We ran PET-OMat-S (machine-learned potential) on Ga₂AlAs₃ (Imm2) (uniaxial strain ∥ [010]: -1.6%) (remark: without LO-TO splitting) and found that its highest phonon wavenumber at q = 0 (without LO–TO splitting) is 351 cm^-1.
We ran LDA on a sheet of InGaSe₂ (remark: without LO-TO splitting) and found that its highest phonon wavenumber at q = 0 (without LO–TO splitting) is 274 cm^-1.
When beta-tin nitride is calculated with GGA-PBEsol (remark: without LO-TO splitting), the highest phonon wavenumber at q = 0 (without LO–TO splitting) is 759 cm^-1.
We ran PET-OMAD-S (machine-learned potential) on zinc-blende tin carbide (F4̄3m) (remark: without LO-TO splitting) and found that its highest phonon wavenumber at q = 0 (without LO–TO splitting) is 554 cm^-1.
When CdPbS₂ (P4̄m2) (at the lattice parameters of CdHgS₂) is calculated with LDA (remark: without LO-TO splitting), the highest phonon wavenumber at q = 0 (without LO–TO splitting) is 341 cm^-1.
We ran GGA-PBE on zinc-blende GaBi (F-43m) (at 2 GPa) (remark: without LO-TO splitting) and found that its highest phonon wavenumber at q = 0 (without LO–TO splitting) is 182 cm^-1.
We ran PET-OMat-S (machine-learned potential) on Mn4GeS8 (F-43m) (remark: without LO-TO splitting) and found that its highest phonon wavenumber at q = 0 (without LO–TO splitting) is 439 cm^-1.
We ran MACE-MPA-0+D3(BJ) (machine-learned potential) on InAl₂Sb₃ (P3m1) (remark: without LO-TO splitting) and found that its highest phonon wavenumber at q = 0 (without LO–TO splitting) is 303 cm^-1.